Calculated properties

Calculations on K4Sc3US8 [R-3m] with DFT-r2SCAN yield a volume of 24 Å³ per atom.
With DFT-r2SCAN, we obtain for Sc₅Rh₄Si₁₀ [P4/mbm] a volume of 16 Å³ per atom.
Calculations on BaCuInP₂ [C2/m] with DFT-r2SCAN yield a volume of 24 Å³ per atom.
With DFT-r2SCAN, we obtain for CsLiTiS₃ [Cmcm] a volume of 24 Å³ per atom.
With DFT-r2SCAN, we obtain for CaRhIn₄ [Cmcm] a volume of 23 Å³ per atom.
Calculations on TiTa₂ [P4₂/mnm] with DFT-r2SCAN yield a volume of 18 Å³ per atom.
Calculations on La6Ag3N2 [I4/mmm] with DFT-r2SCAN yield a volume of 28 Å³ per atom.
Calculations on ordered Ba₀.₅Sr₀.₅AgBi [P-3m1] with r²SCAN+rVV10 yield a volume of 31 Å³ per atom.